| crystal | case | functional | remark | energy relative to the polar orthorhombic Pca2_1 phase [meV per formula unit] |
|---|---|---|---|---|
| monoclinic (P21/c) ZrO2 with Al on 6.25% of the cation sites, Ga on 6.25% of the cation sites and compensating vacancies on 3.12% of the O sites | stress-free, one quasi-random Zr28Al2Ga2O62 cell | GGA-PBEsol | not checked against measurements; the polar phase is strongly distorted | -45.3 |